Calculations on W3MoS8 (space group P-6m2) (+0.5% uniaxial strain along [1-100]) with CHGNet 0.3.0+D3(BJ) (machine-learned potential) yield a mean atomic volume of 17.7 Å3/atom.

With DFT (PBEsol), we obtain for NdAuPb (space group P63mc) a mean atomic volume of 25.4 Å3/atom.